DFT results

We ran DFT (PBEsol) on W segregant at the Σ11 (113)[1-10] STGB in fcc Rh (one solute atom per 0.84 nm²) (remark: the same calculation in r2SCAN missed its lab check) and found that its segregation energy from a substitutional site in bulk Rh (negative if bound) (most stable site) is -0.01 eV.